crystal & case & functional & result \\
\hline
the product complex of the gas-phase protolysis Nb(N(CH3)2)5 + CH3CH(CH3)OH → Nb(CH3CH(CH3)O)(N(CH3)2)4 + HN(CH3)2 & singlet & ωB97X-D3(BJ) & niobium–nitrogen distance for the bond that the reaction cleaves 2.49 Å; MBO(Nb–N) for the bond broken during the reaction 0.30; hydrogen–oxygen distance for the bond that the reaction cleaves 2.19 Å; MBO(H–O) for the bond broken during the reaction 0.00; Nb-O bond distance (bond that forms during the reaction) 1.98 Å; Mayer bond order of the Nb–O bond formed in the reaction 0.83 \\
transition state of the gas-phase ligand exchange Nb((CH3)3CN)(N(CH3)2)3 + BCl3 → Nb((CH3)3CN)(N(CH3)2)2Cl + BCl2N(CH3)2 & singlet path, step 2 of 2 & ωB97X-D3(BJ) & niobium–nitrogen distance for the bond that the reaction cleaves 2.66 Å; MBO(Nb–N) for the bond broken during the reaction 0.17; boron–chlorine distance for the bond that the reaction cleaves 2.73 Å; MBO(B–Cl) for the bond broken during the reaction 0.14; Nb-Cl bond distance (bond that forms during the reaction) 2.45 Å; Mayer bond order of the Nb–Cl bond formed in the reaction 0.82 \\